Computed values

gaseous [AlH2Cl]2; PBE0-D3(BJ); distance between the two central atoms 2.817 Å